the aqueous-phase reaction in which HO$_2$⁻ oxidizes the Ge-Ge bond of the germanium model cluster Ge(GeH$_3$)$_2$F-GeH$_3$ (stepwise oxidative pathway, 1 M etchant, 3 added explicit waters) was studied in ωB97M-V/SMD//B3LYP-D4 (remark: this method missed its lab check; no saddle was found, so a constrained structure stands in for it; in ωB97M-V/SMD it lies below a neighboring minimum, so is no barrier from that side), where its ΔG of TS1 for Ge-O bond formation at 25 °C with respect to the separate reactants equals 15.5 kJ/mol. Within ωB97M-V/SMD//B3LYP-D4, the aqueous cleavage of the Si-O bond of Si(OSi(OH)3)(OH)2-OSi(OH)3 (a cluster model of SiO2) by water (3 further explicit waters, in pure water, associative path) (remark: this method missed its lab check; in ωB97M-V/SMD it lies below a neighboring minimum, so is no barrier from that side) is found to have a free energy of TS1 with respect to the isolated reactants at 25 °C (Si–O formation with 2 H transfers) of 71.1 kJ/mol and a relative Gibbs energy of TS2 (hydrogen transfer, 25 °C, separated reactants as zero) of 70.2 kJ/mol. Within PBE0-D3(BJ)/SMD//B3LYP-D4, the aqueous cleavage of the Si-Br bond of SiH3-Br by acid hydrolysis with H3O⁺ (3 further explicit waters, etchant at 1 mol/L, associative path) (remark: this method missed its lab check; no saddle was found, so a constrained structure stands in for it; probably too high, as the hydronium must stay beside the bond) is found to have a ΔG of TS1 for Si-O bond formation at 25 °C with respect to the separate reactants of 53.0 kJ/mol. Within ωB97M-V/C-PCM//B3LYP-D4, the aqueous cleavage of the Si-H bond of Si(SiH3)(CH3)(OH)-H (a cluster model of silicon with carbon) by water (pure water, 3 explicit water molecules added, via the associative pathway) (remark: this method missed its lab check; in ωB97M-V/SMD it lies below a neighboring minimum, so is no barrier from that side) is found to have a G(TS1) − G(separated reactants) for Si–O bond formation with H transfer at 25 °C of 108.2 kJ/mol. Within ωB97M-V/SMD//B3LYP-D4, the neutral hydrolysis of the Si-N bond in the silicon oxynitride cluster model Si(NHSiH$_3$)(OSiH$_3$)(OH)-NHSiH$_3$ in water (pure water, 3 explicit water molecules added, via the associative pathway) (remark: this method missed its lab check; in ωB97M-V/SMD it lies below a neighboring minimum, so is no barrier from that side) is found to have a free energy of TS1 with respect to the isolated reactants at 25 °C (Si–O formation with 2 H transfers) of 85.7 kJ/mol, a relative Gibbs energy of TS2 (hydrogen transfer, 25 °C, separated reactants as zero) of 83.0 kJ/mol and a Gibbs free energy of TS3 (Si-N bond cleavage) relative to the separated reactants at 25 °C of 23.4 kJ/mol. Ge–H oxidation in GeH(SiH$_3$)(OH)–H (SiGe model cluster) by HO$_2$⁻(aq) (stepwise oxidative pathway, 1 M etchant, 3 added explicit waters) was studied in LC-ωPBE-D3(BJ)/SMD//B3LYP-D4 (remark: this method missed its lab check; no saddle was found, so a constrained structure stands in for it), where its ΔG of TS1 for Ge-O bond formation at 25 °C with respect to the separate reactants equals 25.2 kJ/mol. Within DLPNO-CCSD(T)/CBS//B3LYP-D4 plus ωB97M-V/SMD solvation, the aqueous cleavage of the Si-Si bond of SiH2F-SiH3 (a cluster model of silicon) by F⁻ (3 further explicit waters, etchant at 1 mol/L, associative path) (remark: this method missed its lab check; no saddle was found, so a constrained structure stands in for it) is found to have a ΔG of TS1 for Si-F bond formation at 25 °C with respect to the separate reactants of 33.3 kJ/mol and a Gibbs free energy of TS3 (Si-O bond formation) relative to the separated reactants at 25 °C of 68.3 kJ/mol. Ge–H oxidation in Ge(SiH$_3$)F$_2$–H (SiGe model cluster) by HO$_2$⁻(aq) (stepwise oxidative pathway, 1 M etchant, 3 added explicit waters) was studied in LC-ωPBE-D3(BJ)/SMD//B3LYP-D4 (remark: this method missed its lab check; no saddle was found, so a constrained structure stands in for it), where its ΔG of TS1 for Ge-O bond formation at 25 °C with respect to the separate reactants equals 15.5 kJ/mol. the aqueous oxidation of the Ge-Si bond of GeH-Si at a corner of a ten-atom cage cut from silicon and capped with H, as on a (111) face, with Si elsewhere (a cluster model of SiGe) by H2O2 (stepwise oxidative pathway, 1 M etchant, 3 added explicit waters) was studied in r2SCAN-D4/SMD//B3LYP-D4 (remark: this method missed its lab check; in ωB97M-V/SMD it lies below a neighboring minimum, so is no barrier from that side), where its free energy of TS1 with respect to the isolated reactants at 25 °C (Si–O formation with 2 H transfers) equals 74.5 kJ/mol. the aqueous cleavage of the Si-Si bond of Si(OH)-Si under the dimer of a nine-atom cage cut from Si(100) and capped with H (a cluster model of silicon) by HF (associative attack at 1 molar etchant, with 3 more water molecules included explicitly) was studied in PBE0-D3(BJ)/SMD//B3LYP-D4 (remark: this method missed its lab check; in ωB97M-V/SMD it lies below a neighboring minimum, so is no barrier from that side), where its free energy of TS1 with respect to the isolated reactants at 25 °C (Si–F formation with 2 H transfers) equals 53.6 kJ/mol. HF-induced splitting of SiH(GeH$_3$)(SiH$_3$)-GeH$_3$ (SiGe model cluster) at its Si–Ge bond under aqueous conditions (associative attack at 1 molar etchant, with 3 more water molecules included explicitly) was studied in r2SCAN-D4/SMD//B3LYP-D4 (remark: this method missed its lab check; in ωB97M-V/SMD it lies below a neighboring minimum, so is no barrier from that side), where its free energy of TS1 with respect to the isolated reactants at 25 °C (Si–F formation with 2 H transfers) equals 74.1 kJ/mol and its ΔG‡ for H transfer via TS3 measured from the separated reactants at 25 °C equals 90.1 kJ/mol. Within ωB97M-V/SMD//B3LYP-D4, the aqueous cleavage of the Si-O bond of SiF2-O in the ring SiF2O(SiH2O) (a cluster model of strained SiO2) by HF2⁻ (3 further explicit waters, etchant at 1 mol/L, associative path) (remark: this method missed its lab check; no saddle was found, so a constrained structure stands in for it) is found to have a ΔG of TS1 for Si-O bond formation at 25 °C with respect to the separate reactants of 28.3 kJ/mol. Within PBE0-D3(BJ)/SMD//B3LYP-D4, the splitting of the silicon–hydrogen bond of Si(GeH$_3$)$_2$F–H (a cluster mimicking SiGe) by the OH⁻ anion in water (associative attack at 1 molar etchant, with 3 more water molecules included explicitly) (remark: this method missed its lab check; in ωB97M-V/SMD it lies below a neighboring minimum, so is no barrier from that side) is found to have a free energy of TS1 with respect to the isolated reactants at 25 °C (Si–O formation with 2 H transfers) of 35.0 kJ/mol. Si-C bond breaking in the SiF$_3$-CH(SiH$_3$)$_2$ model cluster for SiC or SiCO (etch species: OH⁻, solvent: water) (associative attack at 1 molar etchant, with 3 more water molecules included explicitly) was studied in r2SCAN-D4/SMD//B3LYP-D4 (remark: this method missed its lab check; no saddle was found, so a constrained structure stands in for it), where its ΔG of TS1 for Si-O bond formation at 25 °C with respect to the separate reactants equals 34.4 kJ/mol. Within r2SCAN-D4/SMD//B3LYP-D4, the hydrolysis of the Si–Br bond in Si(SiH$_3$)$_3$–Br (a cluster model of halogen-etched silicon) in aqueous solution (pure water, 3 explicit water molecules added, via the associative pathway) (remark: this method missed its lab check; no saddle was found, so a constrained structure stands in for it) is found to have a ΔG of TS1 for Si-O bond formation at 25 °C with respect to the separate reactants of 25.9 kJ/mol. neutral hydrolysis of the Si–C bond of the SiC or SiCO model cluster Si(OH)$_3$-CH$_2$SiH$_3$ in water (pure water, 3 explicit water molecules added, via the associative pathway) was studied in PBE0-D3(BJ)/SMD//B3LYP-D4 (remark: this method missed its lab check; in ωB97M-V/SMD it lies below a neighboring minimum, so is no barrier from that side), where its free energy of TS1 with respect to the isolated reactants at 25 °C (Si–O formation with 2 H transfers) equals 101.8 kJ/mol.